First-principles data

crystal, system, functional, remark, result
"In-Ga-Zn oxide (amorphous, 1:4:1 metal atomic ratio)", "O atom (neighbours Ga at 1.86 Å (which has 5 O), Ga at 1.88 Å (5 O), Ga at 1.91 Å (5 O)), defect-free, melt-quenched sample 7, broadened by 1 eV, energy scale aligned to the experimental peak of ZnO", r²SCAN with a full core hole, not checked against measurements; a learned potential made the glass, peak cross-section of the O K-edge absorption (1st of 2 peaks) 1.16 Mb; peak cross-section of the O K-edge absorption (2nd of 2 peaks) 0.49 Mb
amorphous In-Zn oxide (In:Zn = 2:1), "O atom (neighbours In at 2.00 Å (which has 4 O), In at 2.12 Å (6 O), In at 2.16 Å (6 O); 2.0 Å from the defect) at an O vacancy (charge +2; the missing O was bonded to 3 In and 1 Zn; nearest metals In at 2.0 Å, Zn at 2.4 Å, In at 2.5 Å, In at 2.6 Å and Zn at 3.2 Å), 1 eV broadening, energy scale calibrated to ZnO's measured peak", LAK with a full core hole on r²SCAN geometries, not checked against measurements; a learned potential made the glass, peak cross-section of the O K-edge absorption (1st of 3 peaks) 0.99 Mb; peak cross-section of the O K-edge absorption (2nd of 3 peaks) 0.55 Mb; peak cross-section of the O K-edge absorption (3rd of 3 peaks) 0.55 Mb
"gallium zinc oxide (amorphous, 2 Ga per 1 Zn)", "mean spectrum of 8 random O atoms, defect-free, melt-quenched sample 4, broadened by 1 eV, energy scale aligned to the experimental peak of ZnO", r²SCAN with a full core hole, not checked against measurements; a learned potential made the glass, peak cross-section of the O K-edge absorption (1st of 2 peaks) 1.15 Mb; peak cross-section of the O K-edge absorption (2nd of 2 peaks) 0.81 Mb
amorphous InGaZnO4 of low density (5.53 g/cm³), "O atom (of a hydroxyl; neighbours Zn at 1.96 Å (which has 5 O), Ga at 2.10 Å (5 O), Zn at 2.40 Å (5 O); H at 0.973 Å; 0.97 Å from the defect) at interstitial H (charge +1; as a hydroxyl; nearest metals Zn at 2.4 Å, Ga at 2.7 Å, Zn at 2.8 Å, Ga at 2.8 Å and Zn at 2.9 Å), 1 eV broadening, energy scale calibrated to ZnO's measured peak", LAK with a full core hole on r²SCAN geometries, not checked against measurements; a learned potential made the glass, peak cross-section of the O K-edge absorption (1st of 3 peaks) 1.32 Mb; peak cross-section of the O K-edge absorption (2nd of 3 peaks) 0.92 Mb; peak cross-section of the O K-edge absorption (3rd of 3 peaks) 0.61 Mb